Simulation summary

DFT-r2SCAN run on Ti13Pb3 (space group Pmm2), (100) surface finished: surface energy per unit area = 1.5 J m-2
DFT-HSE06 run on CuSbS3 (space group P21/c) finished: formation energy per atom = -0.2 eV per atom
DFT-r2SCAN run on Ti4Ga5Sn (space group P4/m) finished: volume per atom = 16 A^3/atom
r²SCANh run on double perovskite LiLa2MoO6 (remark: the magnetic order is undecided) finished: net spin moment = 0.1 Bohr magnetons per atom
DFT-r2SCAN run on Rb2Ba6Sb5HO(001) surface (space group I4/mcm) (remark: may be polar) finished: surface energy per unit area = 0.4 J m-2
DFT-r2SCAN run on YPdGa2 (space group Cmcm) finished: formation energy per atom = -0.9 eV per atom
RPBE run on Mn3FeCo4(001) surface (space group P4/mmm) finished: N adsorption energy (RPBE) = -1.34 eV
DFT-r2SCAN run on Gd8InAl7O24 (space group P-1) finished: modulus of rigidity = 108 GPa, Young's modulus = 273 GPa
r²SCAN+rVV10 run on Ca3Pd2Ga9(100) surface (space group Immm) finished: electron work function = 4.0 eV
r²SCAN+rVV10 run on TlTa2S4 (space group Imm2) finished: elongation of the equilibrium crystal shape = 1.07, degree of flatness of the equilibrium particle shape = 3.55, fraction of the Wulff shape covered by the predominant {hkl} family = 58 %, weighted surface energy of the Wulff shape = 0.49 J m-2, 5 nm particle formation energy = -1.033 eV per atom, Wadell sphericity of the Wulff polyhedron = 0.70
DFT-r2SCAN run on Li2ZnSnS4 (space group Pc), V(S)^{×} finished: M_tot(with vacancy) − M_tot(pristine) = 0.00 μB
a search for hops corrected in HSE06 (with a learned potential, which alone relaxed some or all structures) run on CaGd4O7 (space group P-1) finished: HSE06-calculated migration energy Em of Cu_i along the easiest route = 0.779 eV
r²SCAN, from the Fermi surface run on La3Cu4 (space group Cmcm) finished: direction-averaged plasma frequency = 2.85 eV
r²SCANh run on HfSn15S32 (space group R-3m) finished: volume per atom = 24 A^3/atom
DFT-r2SCAN run on SmNi2P2(103) surface (space group I4/mmm), spin polarisation off finished: electron work function = 3.8 eV
DFT-r2SCAN run on CuHgInTe3 (space group Cm), V(Cu)^{×} finished: M_tot(with vacancy) − M_tot(pristine) = 0.00 μB
the study of adsorption in HSE06 (starting from r²SCAN+rVV10's structures) run on CsSrAsTe3 (space group P21/c), (100) surface (remark: at this coverage) finished: ΔE_H* (HSE06) = 0.92 eV
DFT-HSE06 run on Bi3InS6 (space group R3m) finished: calculated bandgap energy = 1.4 eV
DFT-r2SCAN run on Ba5SrTa36O96 (space group C2) finished: volume per atom = 13 A^3/atom
DFT-r2SCAN run on double perovskite La2MnTiO6 finished: net spin moment = 0.0 Bohr magnetons per atom
r²SCAN+rVV10 run on paraelectric antimony sulfide iodide(101) surface (space group Pnma) finished: E_vac − E_VBM = 6.2 eV
DFT-r2SCAN run on 6H-SrIrO3(110) surface finished: surface energy per unit area = 1.1 J m-2
DFT-r2SCAN run on Ta2V2C3 (space group C2/m) finished: net spin moment = 0.0 Bohr magnetons per atom
DFT-r2SCAN run on Sr3Rh4Sn4 (space group I-43m), V(Sn)^{×}, Sn-rich finished: energy of formation = 2.8 eV
DFT-r2SCAN run on sulvanite-type copper tantalum sulfide (space group P-43m) finished: modulus of rigidity = 27 GPa, Young's modulus = 67 GPa
DFT-r2SCAN run on TiRh2Be(210) surface (space group Fm-3m) finished: electron work function = 4.0 eV
DFT-r2SCAN run on Bi4MnFe3O12 (space group P1), (102) surface finished: surface energy per unit area = 0.7 J m-2
DFT-r2SCAN run on Rb3AlO3 (space group C2/m) finished: net spin moment = 0.0 Bohr magnetons per atom
r²SCAN+rVV10 run on AgSbTe2 (space group P4/mmm) finished: modulus of rigidity = 22 GPa, Young's modulus = 59 GPa
r²SCAN+rVV10 run on Pd2SnBi(101) surface (space group Pmmn) finished: surface energy per unit area = 1.1 J m-2
r²SCAN+rVV10 run on Sc8FeCu2 (space group C2/m) finished: elongation of the equilibrium crystal shape = 1.02, degree of flatness of the equilibrium particle shape = 1.021, fraction of the Wulff shape covered by the predominant {hkl} family = 20 %, weighted surface energy of the Wulff shape = 1.60 J m-2, 5 nm particle formation energy = 0.141 eV per atom, Wadell sphericity of the Wulff polyhedron = 0.96
DFT-r2SCAN run on CeZnSbO (space group P4/nmm) (remark: the magnetic order is undecided) finished: net spin moment = 0.2 Bohr magnetons per atom